Simulation summary

aminated m-HfO2(001) (initially 3.8 μ-NH2 nm⁻² and 3.8 μ-OH nm⁻²) at an adsorbed HCl coverage of 5.7 nm⁻² (1.05 nm^2 surface supercell) was studied in r2SCAN+rVV10 (remark: a rebuilt layer, which a real surface needn't reach; from a provisional projection; the starting surface has a lower form), where its mean ICOHP of the intact back bonds to N, O before the modification (surface Hf bonded to 1 Cl of the added atoms) equals -4.66 eV and its mean ICOHP of the intact back bonds to N, O after the modification (surface Hf bonded to 1 Cl of the added atoms) equals -4.65 eV.